DFT results

Formula, Space group, System, Functional, Result
Cs2Ba3Cu2Sb2S10, No. 2, "Sn_Sb defect, 1 in 4", r²SCAN, lattice parameter along the a axis 7.507 Å; lattice constant b 8.996 Å; lattice parameter c 9.467 Å; mean distance between the dopant and its 3 nearest neighbours 2.519 Å; change in average atomic volume 0.545 %
Fe3AuO, No. 63, -, r²SCAN, lattice parameter along the a axis 2.771 Å; lattice constant b 10.23 Å; lattice parameter c 8.796 Å
alpha-PbO, -, "In_Pb defect, 1 in 16", r2SCAN+rVV10, lattice parameter along the a axis 3.989 Å; lattice parameter c 4.954 Å; mean distance between the dopant and its 4 nearest neighbours 2.188 Å; change in average atomic volume -0.885 %
orthorhombic TiPd martensite, -, "Cu_Pd defect, 1 in 16", r²SCAN, lattice parameter along the a axis 4.566 Å; lattice constant b 2.765 Å; lattice parameter c 4.864 Å; mean distance between the dopant and its 12 nearest neighbours 2.764 Å; change in average atomic volume -0.543 %
MnAl2Si, No. 194, "Sn_Al defect, 1 in 16", r²SCAN, lattice parameter along the a axis 3.988 Å; lattice parameter c 7.997 Å; mean distance between the dopant and its 11 nearest neighbours 2.747 Å; change in average atomic volume 1.571 %
PdAuSn8, No. 13, -, r²SCAN, lattice parameter along the a axis 6.700 Å; lattice constant b 13.02 Å; lattice parameter c 6.517 Å; volumetric mass density 8.377 g/cm3; average distance from each atom to its closest neighbor 2.828 Å; β (conventional cell) 119.1 deg
YInSe3, P3m1, "Sb substituting for Se (next to 1 In), 1 in 27", r2SCAN+D3(BJ), lattice parameter along the a axis 4.145 Å; lattice parameter c 9.752 Å; mean distance between the dopant and the closest atom 2.680 Å; change in average atomic volume 0.885 %
SrPdAgGe2, I-4m2, "Ga substituting for Ge, 1 in 10", r²SCAN, lattice parameter along the a axis 4.464 Å; lattice parameter c 10.33 Å; mean distance between the dopant and its 5 nearest neighbours 2.576 Å; change in average atomic volume 0.161 %
Ti3Ni2, No. 123, -, r²SCAN, lattice parameter along the a axis 2.980 Å; lattice parameter c 15.86 Å; volumetric mass density 6.153 g/cm3; average distance from each atom to its closest neighbor 2.602 Å; shortest interatomic contact 2.544 Å
RhCu8, I4/mmm, "Pt substituting for Cu (next to 10 Cu and 2 Rh), 1 in 24", r²SCAN, lattice parameter along the a axis 7.645 Å; lattice parameter c 3.672 Å; mean distance between the dopant and its 12 nearest neighbours 2.600 Å; change in average atomic volume 1.459 %
L12 NbRu3, Pm-3m, "Hf substituting for Ru, 1 in 24", GGA-PBEsol, lattice parameter along the a axis 3.873 Å; mean distance between the dopant and its 12 nearest neighbours 2.825 Å; change in average atomic volume 1.695 %
Ta2Pt9Al, P4/mmm, "Ti substituting for Ta, 1 in 4", r²SCAN, lattice parameter along the a axis 3.942 Å; lattice parameter c 11.80 Å; mean distance between the dopant and its 12 nearest neighbours 2.782 Å; change in average atomic volume -0.642 %
OsIn3, No. 136, -, r²SCAN, lattice parameter along the a axis 7.039 Å; lattice parameter c 7.361 Å; volumetric mass density 9.736 g/cm3; average distance from each atom to its closest neighbor 2.675 Å; avg. distance from Os to its 9 NNs 2.782 Å
BaCoAuP, No. 129, -, GGA-PBEsol, lattice parameter along the a axis 3.806 Å; lattice parameter c 11.39 Å; volumetric mass density 8.541 g/cm3; average distance from each atom to its closest neighbor 2.585 Å; shortest interatomic contact 2.211 Å
AgAlS2, No. 156, "Hg_Al defect, 1 in 9", r²SCAN, lattice parameter along the a axis 3.560 Å; lattice parameter c 6.835 Å; mean distance between the dopant and its 6 nearest neighbours 2.658 Å; change in average atomic volume 2.182 %
TaW3Si8, No. 12, -, r²SCAN, lattice parameter along the a axis 9.108 Å; lattice constant b 9.129 Å; lattice parameter c 4.553 Å; volumetric mass density 9.680 g/cm3; average distance from each atom to its closest neighbor 2.617 Å; β (conventional cell) 119.8 deg